AlF3 (Cmmm) by r2SCAN meta-GGA → hole mass (along c) 2.0 m_e, hole mass (along b) 4.5 m_e, hole mass (along a) 21 m_e
LaK3Te2O9 (P63/mmc, #194) by HSE06 hybrid DFT → calculated least direct gap 4.75 eV, calculated band gap with spin-orbit coupling 4.76 eV, calculated least direct gap with spin-orbit coupling 4.76 eV
Ba3MgGeN4 (Pnna) by r2SCAN meta-GGA → bulk modulus 71 GPa
CoHf6As2 (P-62m, #189) by r2SCAN meta-GGA → interband ε2 (0.5 eV) 49, interband ε2 (0.75 eV) 36, interband ε2 (1 eV) 23, interband ε2 (1.25 eV) 25, interband ε2 (1.5 eV) 29, interband ε2 (2 eV) 22
Rh6CaSiP3 (P-6m2, #187) by r2SCAN meta-GGA → energy of formation -0.96 eV per atom
CrVTi (I4mm, #107) by r2SCAN meta-GGA → plasma frequency 4.02 eV, rms Fermi velocity 3.15 ×10⁵ m/s, resistivity times mean free path 10.1 ×10⁻¹⁶ Ω m², lowest plasma frequency 2.87 eV, highest plasma frequency 4.49 eV, resistivity times mean free path along best axis 7.86 ×10⁻¹⁶ Ω m²
AlCu4Sr2Si (P-3m1, #164) by r2SCAN meta-GGA → field gradient Vzz (Sr) -7.67 ×10²¹ V/m², field gradient's asymmetry (Sr) 0.00, quadrupole coupling size (Sr) 56.5 MHz, highest NQR line (Sr) 9.42 MHz, field gradient Vzz (Al) 4.07 ×10²¹ V/m², field gradient's asymmetry (Al) 0.00
ZrLa3Cs3Se8 (R-3m, #166) by r²SCAN+rVV10 shifted to the HSE06 gap → refractive index at long wavelengths 2.30, electronic permittivity 5.28, refractive index at 589 nm 2.51, birefringence at long wavelengths 0.151, birefringence at 589 nm 0.232, onset of direct absorption at 1 per μm 2.73 eV
C9H3Co2FO6 (C2/c, #15) by r²SCAN+rVV10 → mean Bader basin volume (Co) 9.4 Å³, mean Bader basin volume (H) 7.0 Å³, mean Bader basin volume (C) 8.8 Å³, mean Bader basin volume (O) 15.0 Å³, mean Bader basin volume (F) 11.7 Å³
ZrIn2F6 (P-3m1, #164) by r²SCAN+rVV10 → energy above hull 69 meV/atom, cohesive energy 4.89 eV/atom, density 3.97 g/cm³
koettigite (Zn3(AsO4)2·8H2O) by r²SCAN+rVV10 → shear modulus 28.8 GPa, Young's modulus 72.7 GPa, Poisson ratio 0.26, density 3.39 g/cm³, hydrostatic bulk modulus 46.9 GPa, universal anisotropy index 0.61 [measured: density 3.33 g/cm³ (koettigite)]
Ni4MgLa2As3 (P-4m2, #115) by r2SCAN meta-GGA → mean Bader charge (La) 1.49 e, mean Bader charge (Mg) 1.49 e, mean Bader charge (Ni) -0.45 e, mean Bader charge (As) -0.89 e
Sm2SiAt2 (R-3m, #166) by r²SCAN+rVV10 shifted to the HSE06 gap → refractive index at long wavelengths 3.82, electronic permittivity 14.6, refractive index at 589 nm 2.30, birefringence at long wavelengths 1.189, birefringence at 589 nm 1.461, onset of direct absorption at 1 per μm 0.67 eV
Y4Co2Zn3 (P2/m) by r²SCAN + spin-orbit coupling → spin magnetisation 0.09 T
TlPtF6 (R-3) by r2SCAN meta-GGA → hole mass (in the ab plane) 19 m_e
Pu4PaO10 (I4/m, #87) by r²SCAN+U → volume 13.3 Å³ per atom